DFT results

formula, space group, case, theory, median free path (heat carriers) [nm], median speed (heat carriers) [km/s], median lifetime (heat carriers) [ps]
Al2S4Sr, Cccm, temp. 600 K, r²SCAN, 6.3, 2.9, 2.2